First-principles data

| Compound | System | Theory | Remark | Change in ideal tensile strength (ITS) with respect to the undoped grain boundary [%] |
|---|---|---|---|---|
| Ni substituting for W at the Σ9 (114)[1-10] symmetric tilt grain boundary in bcc W | 0.21 nm² of boundary per Ni atom, tensile test along the boundary normal at T = 0 K, in-plane lattice constants held fixed, 34-site bicrystal, shortest in-plane dimension 4.5 Å, boundary separation 13 Å | r²SCAN | not checked against measurements; too small to tell from the scatter between runs | -8.4 |
| N at an interstitial site in the Σ9(114)[11̄0] symmetric tilt grain boundary of bcc Mo | 0.21 nm² of boundary per N atom, tensile test along the boundary normal at T = 0 K, in-plane lattice constants held fixed, 36-site bicrystal, shortest in-plane dimension 4.5 Å, boundary separation 14 Å | r²SCAN | not checked against measurements | 15.6 |
| Ge substituting for Cu at the Σ5 (210)[001] symmetric tilt grain boundary in fcc Cu | one Ge atom per 0.14 nm² of boundary, pulled along its normal at 0 K with the lateral lattice held, 30-site bicrystal 3.6 Å across at its narrowest with boundaries 12 Å apart | GGA-PBEsol | not checked against measurements; the boundary with Ge rearranged before its highest stress | -21.6 |
| Zr substituting for Al at the Σ9 (221)[1-10] symmetric tilt grain boundary in CsCl-type NiAl | 0.25 nm² of boundary per Zr atom, tensile test along the boundary normal at T = 0 K, in-plane lattice constants held fixed, 56-site bicrystal, shortest in-plane dimension 4.0 Å, boundary separation 14 Å | GGA-PBEsol | not checked against measurements; a lower structure of the boundary may exist; too small to tell from the scatter between runs | -1.4 |
| Pb substituting for Al at the Σ5 (210)[001] symmetric tilt grain boundary in fcc Al | one Pb atom per 0.18 nm² of boundary, pulled along its normal at 0 K with the lateral lattice held, 32-site bicrystal 4.0 Å across at its narrowest with boundaries 15 Å apart | RPBE | not checked against measurements | -53.6 |